When the triply charged cation [Ni(NH₃)₆]³⁺ in water (octahedrally coordinated, doublet spin state) is calculated with B3LYP-D4/C-PCM with no outer waters, the N-H bond length of the most positive H is 1.025 Å, the zero-point energy is 621.8 kJ/mol, the harmonic wavenumber of the symmetric stretch of the bonds to Ni is 467 cm-1 and the coordination number of Ni is 6.